EuIr4Al8 (space group I4/mmm) by PBE+U -> net magnetization 0.5 Bohr magnetons per atom
alpha-Gd2NCl3 by PBE+U -> net magnetization 0.0 Bohr magnetons per atom